DFT results

At the harmonic transition-state theory on rev-vdW-DF2 level, the reaction MoHCp(CO)3* → MoCp(CO)3* + H* on Mo(110) precovered with 9.1 NH per nm² (1.75 nm² cell) (remark: this method missed its lab check on clean surfaces' barriers; the layer has a lower arrangement that the search missed; no saddle was found on the path; may be too fast, as any rise to the separated fragments isn't counted) shows a log10(reaction probability per collision from the gas) at 300 °C, site blocking by the layer ignored of 0.0.
According to harmonic transition-state theory on rev-vdW-DF2, the surface reaction Si2Cl6(a) → 2 SiCl3(a) on Si-terminated CoSi2 (111) precovered with 8.1 Cl per square nanometre (1.12 nm² cell) (remark: this method missed its lab check on clean surfaces' barriers; the barrier may be too high, as the path starts above the reactants' lowest state; the layer rearranges into a higher form than its reference, and a lower one may exist; only an estimate, as no saddle converged; may be too fast, as any rise to the separated fragments isn't counted; further bonds break past the saddle) has a log10(reaction probability per collision from the gas) at 300 °C, site blocking by the layer ignored of -52.4.
At the harmonic transition-state theory on optB88-vdW//rev-vdW-DF2 level, the reaction H2O* → OH* + H* on Ru(0001) precovered with 1.9 (MeCp) per nm² (1.59 nm² cell) (remark: the same calculation in rev-vdW-DF2 missed its lab check on clean surfaces' barriers; any barrier to entering the layer is left out) shows a log10(reaction probability per collision from the gas) at 300 °C, site blocking by the layer ignored of -2.8.
At the harmonic transition-state theory on r²SCAN+rVV10//rev-vdW-DF2 level, the reaction Rh(CH2CHCH2)(CO)2* → Rh(CH2CHCH)(CO)2* + H* on Si-terminated MnP-type RhSi(011) (axes b < a < c) precovered with 3.8 CH2CHCH2 per nm² (1.58 nm² cell) (remark: the same calculation in rev-vdW-DF2 missed its lab check on clean surfaces' barriers; the layer has a lower arrangement that the search missed; the barrier may be far too high, as the path may not begin at the reactant's lowest pose; the barrier may be too low, as DFT didn't follow the whole path; any barrier to entering the layer is left out; may be too fast, as any rise to the separated fragments isn't counted) shows a log10(reaction probability per collision from the gas) at 300 °C, site blocking by the layer ignored of -0.4.
According to harmonic transition-state theory on rev-vdW-DF2, the Co(CH2CHCH2)(CO)3* → Co(CH2CHCH2)(CO)2* + CO* step on a mixed Co/Si-terminated CoSi(100) slab carrying 15.4 co-adsorbed H per nm² (1.56 nm² cell) (remark: this method missed its lab check on clean surfaces' barriers; may be too fast, as any rise to the separated fragments isn't counted) has a log10(reaction probability per collision from the gas) at 300 °C, site blocking by the layer ignored of -2.9.
At the harmonic transition-state theory on rev-vdW-DF2 level, the reaction Ir(MeCp)(chd)* → Ir(cyclo[C(CH2)CHCHCHCH])(chd)* + H* on Ir(211) precovered with 7.7 NH per nm² (1.82 nm² cell, chd: 1,3-cyclohexadiene) (remark: this method missed its lab check on clean surfaces' barriers; may be too fast, as any rise to the separated fragments isn't counted) shows a log10(reaction probability per collision from the gas) at 300 °C, site blocking by the layer ignored of -0.1.
According to harmonic transition-state theory on r²SCAN+rVV10//rev-vdW-DF2, the reaction Rh(EtCp)(cod)* → Rh(cyclo[C(CHCH3)CHCHCHCH])(cod)* + H* on Rh(111) precovered with 5.7 NH per nm² (1.57 nm² cell, cod: 1,5-cyclooctadiene) (remark: the same calculation in rev-vdW-DF2 missed its lab check on clean surfaces' barriers; any barrier to entering the layer is left out; the slab's lower magnetic state isn't used; may be too fast, as any rise to the separated fragments isn't counted) has a log10(reaction probability per collision from the gas) at 300 °C, site blocking by the layer ignored of -1.6.
At the harmonic transition-state theory on optB88-vdW//rev-vdW-DF2 level, Ta(CH3)3Cl2* dissociation into Ta(CH2)(CH3)2Cl2* and H* on Si-terminated TaSi2(10-12) with 17.7 preadsorbed Ta atoms per nm² (1.53 nm² cell) (remark: the same calculation in rev-vdW-DF2 missed its lab check on clean surfaces' barriers; the layer has a lower arrangement that the search missed; may be too fast, as any rise to the separated fragments isn't counted) shows a log10 of the reactive sticking coefficient at 300 °C of 0.0.
At the harmonic transition-state theory on RPBE//rev-vdW-DF2 level, scission of SiH3CH3* into CH3* and SiH3* on Si-terminated WSi2 (112) in its tetragonal form, precovered with 8.0 Cl atoms per nm² (1.24 nm² cell) (remark: the layer has a lower arrangement that the search missed; the surface itself rearranges; counts from the reactant's rearranged layer; the top may be too high, as its layer is in a higher form than the reactant's; may include a further rebuilding of the surface; only an estimate, as no saddle converged) shows a log10(reaction probability per collision from the gas) at 300 °C, site blocking by the layer ignored of -43.6.
According to harmonic transition-state theory on r²SCAN+rVV10//rev-vdW-DF2, the reaction Cu(Me-amd)* → Cu* + Me-amd* on Al-terminated θ-CuAl2(001) precovered with 2.2 Me-amd per nm² (1.83 nm² cell, Me-amd: N,N'-dimethylacetamidinate) (remark: the same calculation in rev-vdW-DF2 missed its lab check on clean surfaces' barriers; the layer has a lower arrangement that the search missed; the saddle has no imaginary mode on a rigid slab; the surface itself rearranges; any barrier to entering the layer is left out; may be too fast, as any rise to the separated fragments isn't counted) has a log10(reaction probability per collision from the gas) at 300 °C, site blocking by the layer ignored of 0.0.
At the harmonic transition-state theory on optB88-vdW//rev-vdW-DF2 level, the reaction Al(CH3)2Cl* → Al(CH3)Cl* + CH3* on Al-terminated Al3Ta(110) precovered with 8.6 Cl per nm² (1.4 nm² cell) (remark: the same calculation in rev-vdW-DF2 missed its lab check on clean surfaces' barriers; the layer has a lower arrangement that the search missed; the surface itself rearranges; may include a further rebuilding of the surface; no saddle, and the path may rise further; may be too fast, as any rise to the separated fragments isn't counted) shows a log10(reaction probability per collision from the gas) at 300 °C, site blocking by the layer ignored of -14.7.
At the harmonic transition-state theory on rev-vdW-DF2 level, the reaction MoF5* → MoF4* + F* on Si-terminated Mo3Si(110) precovered with 5.9 CH3 per nm² (1.35 nm² cell) (remark: this method missed its lab check on clean surfaces' barriers; the surface itself rearranges; the layer rearranges into a higher form than its reference, and a lower one may exist; may be too fast, as any rise to the separated fragments isn't counted; further bonds break past the saddle) shows a log10(reaction probability per collision from the gas) at 300 °C, site blocking by the layer ignored of 0.0.